Calculated properties

LAK on r2SCAN geometries run on β-Ga2O3:Te (C2/m) with [Te] = 1.6×10²¹ cm⁻³ (4.17% of the Ga sites), ordered array of neutral impurities, 6 nearest-neighbor O, pure host's r2SCAN lattice, local symmetry C_s, spin-orbit coupling neglected (remark: not checked against measurements; another form is close in energy, and other methods may prefer it) finished: theoretical mean energy of the minority-spin Te s level in the gap (above the valence band edge) = 1.42 eV, theoretical bottom of the minority-spin Te s level in the gap (above the valence band edge) = 1.24 eV, theoretical top of the minority-spin Te s level in the gap (above the valence band edge) = 1.51 eV, filling of the minority-spin Te s level in the gap = 100 %, share on Te of the minority-spin Te s level in the gap = 27 %